First-principles data

UB2O6 (C2/c) was studied in r²SCAN, where its magnetic moment equals 0.00 μ_B/atom.
Within r2SCAN+U+rVV10, CoThI6 (C2) is found to have a magnetic moment of 0.00 μ_B/atom.
Te (Cmcm) was studied in GGA-PBE, where its magnetic moment equals 0.00 μ_B/atom.
Within r²SCAN, Co6NiRh (P-6m2) is found to have a magnetic moment of 1.55 μ_B/atom.